First-principles data

Formula  Space group  System  Theory  Result
C₅Ti₄Zr₂  R3̄m  neutral vacancy on the C sublattice (V_C) (5-fold site), 33-atom cell  r²SCAN  density of states within about 0.4 eV of the Fermi energy 0.557 states/eV per atom
As₃BIn₄N₂  Cm  -  PBEsol  density of states within about 0.4 eV of the Fermi energy 0.170 states/eV per atom
GaHfS  P4/nmm  neutral Ga-on-S antisite defect (Ga_S), 24-atom cell  r²SCAN+SOC  density of states within about 0.4 eV of the Fermi energy 0.274 states/eV per atom
NO₁₁V₄W₂  Cm  -  r²SCAN  density of states within about 0.4 eV of the Fermi energy 0.340 states/eV per atom; spin polarisation near the Fermi level 99.58 %; maximum spin magnetic moment on a single atom 1.499 μ_B